the aqueous conversion of [Ti(C2O4)(H2O)4]⁺ (octahedral, doublet, ligand bound by 2 carboxyl O) to [Ti(C2O4)(H2O)5]⁺ (pentagonal bipyramidal, doublet, ligand bound by 2 carboxyl O) (balanced by liquid water; ligand, in any protonation state: oxalate) was studied in LC-ωPBE-D3(BJ)/SMD//B3LYP-D4 with no outer waters (remark: not checked against measurements), where its standard Gibbs energy change at 25 °C equals 16.9 kJ/mol.
the F_O defect in a-In-Ga-Zn-O with a cation ratio of In:Ga:Zn = 2:2:1 (at an O position whose bonds measured 1.98 and 1.99 Å to Zn and 2.13 and 2.33 Å to In before the defect was created) was studied in HSE06 (relaxed in HSE06) (remark: a learned potential made the glass; not checked against measurements; one site in one model; includes a lasting rearrangement of the glass), where its (+1/−1) transition level below the conduction band equals -0.20 eV.
substitutionally Ce-doped MgZnO2 (Pmc21, 12.5% of Mg sites, 2.6×10²¹ cm⁻³) (chemically ordered alloy, periodic neutral impurities, r2SCAN lattice of the undoped host, spin-orbit coupling neglected) was studied in LAK on r2SCAN geometries (remark: not checked against measurements), where its VBM energy of the doped crystal relative to the pristine VBM, after alignment at the host cores equals -0.105 eV, its spectral weight PKm(k) of the valence band edge state equals 87 %, its Ce contribution to the valence band maximum equals 0.4 %, its VBM spin splitting (minority − majority) equals 0.002 eV, its CBM energy of the doped crystal relative to the pristine CBM, after alignment at the host cores equals 0.023 eV and its Bloch spectral weight of the CB edge equals 88 %.
Within DD-PBE0 on HSE06 geometries, W on Hf's site in HfZrO4 [Pc] (polar orthorhombic phase, Hf and Zr in alternate (001) planes, charge -1, spin 3/2, about C1 symmetry, nucleus: O with 2 Zr at 2.01 to 2.14 Å and 1 W at 2.06 Å, 2.06 Å from the atom with the most spin) is found to have an isotropic hyperfine interaction with the oxygen-17 nucleus of -1.63 MHz, a ¹⁷O anisotropic hfi parameter (A∥ − a)/2 of 1.99 MHz and a ∫(ρ↑ − ρ↓) dV over the atom's Voronoi cell of 0.109 electrons.
Within rev-vdW-DF2//r2SCAN+rVV10, the reaction H(surface) + HF(g) → F(surface) + H2(g) on diamond(111), with one H on each top C atom, after replacing 18.3 H per nm² by F (in-plane supercell area: 0.88 nm2) (remark: r2SCAN+rVV10 missed its lab check on metals) is found to have an avg. reaction energy, zero to current coverage of 1.13 eV and an average reaction energy from 13.7 per nm² to this coverage of 1.61 eV.
a Si dangling bond (backed by three C) with added SH near the interface of SiO2 on the polar faces of 4H-SiC (model 3) (0.7 Å into the 4H-SiC from interface 1, the Si face, (0001), of 4H-SiC against SiO2) was studied in HISS (remark: one site in one model; the site was built around H, so may be tight; a lower structure may be missing; its depth differs with its charge; not checked against measurements), where its Eb (positive if bound) relative to an isolated SH radical at fixed charge 0 equals 3.41 eV, its binding energy (positive if bound) relative to a free SH radical (Fermi level at the VBM of 4H-SiC) equals 1.58 eV, its binding energy (positive if bound) relative to a free SH radical (Fermi level at mid-gap of 4H-SiC) equals 3.41 eV and its binding energy (positive if bound) relative to a free SH radical (Fermi level at the CBM of 4H-SiC) equals 3.05 eV.
the gas-phase protolysis Ti(CH3O)3F + CH3OH → Ti(CH3O)4 + HF was studied in ωB97M-V//ωB97X-D3(BJ) (remark: this method missed its lab check on transition metals' reaction enthalpies), where its ΔrH(298 K) equals 48.2 kJ/mol, its reaction Gibbs energy ΔrG at 100 °C and 1 bar equals 54.1 kJ/mol, its reaction Gibbs energy ΔrG at 200 °C and 1 bar equals 56.4 kJ/mol, its reaction Gibbs energy ΔrG at 300 °C and 1 bar equals 58.7 kJ/mol and its reaction Gibbs energy ΔrG at 400 °C and 1 bar equals 61.0 kJ/mol.
Within r2SCAN molecular dynamics, one impact of a neutral 25 eV H atom on amorphous SiO2 with 1.4 free OH per nm² (incident along the normal, on a line that passes 0.34 Å from O 0.6 Å below the top and 1.46 Å from Si 1.2 Å below the top, slab at 0 K, depths below the host's highest atom, negative above it) (remark: one trajectory, not a mean; a learned potential made the glass) is found to have a projectile's kinetic energy 0.1 fs into the simulation of 25.02 eV, a projectile's kinetic energy 1 fs into the simulation of 24.96 eV, a projectile's kinetic energy 2 fs into the simulation of 24.50 eV, a projectile's kinetic energy 2.9 fs into the simulation of 23.26 eV, a projectile's kinetic energy 3.8 fs into the simulation of 9.70 eV and a projectile's kinetic energy 4.1 fs into the simulation of 12.97 eV.
Within ωB97M-V/SMD//B3LYP-D4, the aqueous cleavage of the Ga-N bond of GaCl2(H2O)-NH2 (a cluster model of GaN) by HBr (3 further explicit waters, etchant at 1 mol/L, its parts already together, a path on which the metal first binds the new group) (remark: this method missed its lab check; the change with temperature is unreliable; the metal has fewer neighbors than in many solids, so may react far more easily than its film; the metal may hold too few waters; ωB97M-V's barriers on metals are below measured ones) is found to have a lg(k/s⁻¹) per bond from Eyring theory at 80 °C and c(preassociated etchant) = 1 mol/L of 5.7.
A defect pair of a vanadium interstitial and Au at a substitutional site in diamond cubic silicon (total spin moment of 2 μB in the 0 charge state and 3 μB in the -1 charge state) was studied in HSE, where its configuration-coordinate difference ΔQ between the q = 0 and q = -1 equilibrium geometries equals 1.50 amu^½ Å and its maximum atomic displacement between charge states 0 and -1 equals 0.11 Å.
An O atom (neighbours Ga at 1.84 Å (which has 4 O), In at 2.10 Å (5 O), In at 2.12 Å (6 O); 3.93 Å from the defect) at an O vacancy holding one H (charge 0; as H on metal; the missing O was bonded to 1 In and 2 Ga; nearest metals Ga at 1.7 Å, Ga at 1.9 Å, Ga at 3.0 Å, Ga at 3.2 Å and In at 3.3 Å) in amorphous In-Ga oxide (In:Ga = 1:2) was studied in LAK on r2SCAN geometries (remark: a learned potential made the glass; it may ionize in a larger cell; this form is never the stable one in HSE06), where its s-like net spin within the atom's PAW radius equals 0.006 electrons and its on-site p spin magnetisation within the PAW radius equals 0.041 electrons.
single-layer α-In2Se3-structured Ga2SeTe2 with atomic planes Se/Ga/Te/Ga/Te from the bottom up (the polar form is the one with its fourfold metal below, in a form with one fourfold metal, as in the polar form, but sheared, on the polar form's lattice) was studied in r²SCAN (remark: not checked against measurements; rough, as the gap is nearly or fully closed; the gap closes away from the polar form, so it's sensitive to the k-mesh; the polar form is unstable), where its energy relative to the polar phase equals -9.44 meV per 5-atom cell.